DFT results

Compound, Space group, System, experiment, Functional, Calculated band-gap energy [eV]
orthorhombic Sc2YN3, "Cmcm, #63", -, -, HSE06, 1.53
Ta8V, I4/mmm, "(110) surface, 13.8 Å film", -, HSE06, 0.00
Ba2PdSn6, P-3m1, "(10-10) surface, 17.8 Å film", -, HSE06, 0.00
orthorhombic GaInBa2O5, "Ima2, #46", -, -, B3LYP, 3.35
monoclinic Y2Li2IBr7, "Cm, #8", -, -, r2SCAN+D3(BJ), 2.91
monoclinic CdK2SbH (100) surface, "P21/m, #11", film thickness 21.2 Å, -, HSEsol, 1.33
orthorhombic MnCuBaSe3 (110) surface, "Cmcm, #63", film thickness 11.4 Å, -, PBEsol+DMFT, 0.00
orthorhombic Al2In3As4Sb (010) surface, "Imm2, #44", film thickness 6.4 Å, -, r²SCAN, 0.18
tetragonal Sc4CS3 (100) surface, "I4/mmm, #139", film thickness 10.1 Å, -, PBEsol, 0.00
tetragonal Ga3Zr5 (101) surface, "I4/mcm, #140", film thickness 7.2 Å, "bulk Ga3Zr5 (phase not stated): band gap 0 eV (a metal, no gap)", HSE06, 0.00
orthorhombic ZnPdIrCa2 (100) surface, "Imm2, #44", film thickness 8.3 Å, -, HSE06, 0.00
rhombohedral Lu6TeO12, "R-3, #148", -, -, HSE12s, 5.03